At the BEEF-vdW level, Nb7Ni (space group No. 229) shows a bulk elastic modulus of 170 GPa.
According to DFT (LDA), rock salt InAs (at 4 GPa) has a calculated energy band gap of 0.00 eV. In the lab, InAs (phase not stated) at ambient pressure shows a band gap of 0.36 eV (300 K, thermal band gap).